First-principles data

According to r2SCAN+D3(BJ), C3H6N8 (P-1) (-1% biaxial strain in the (001) plane) has a longest C bond length in the first coordination shell of 1.386 Å and a strain perpendicular to the (001) plane of 0.597 %. According to MACE-MPA-0 (machine-learned potential), UFeGa (P-62m) (ε_[0001] = +2.4%, uniaxial) has an average volume per atom of 16.4 Å³/atom.